DFT-PBE gives VZr2CN2 [I4mm] (remark: doubtful) a ρ<sub>0λ</sub> along c of 19.26 10⁻¹⁶ Ω m². DFT-PBEsol predicts that AuCuSnBi [P3m1, trigonal] has a ρ<sub>0λ</sub> along c of 12.12 10⁻¹⁶ Ω m².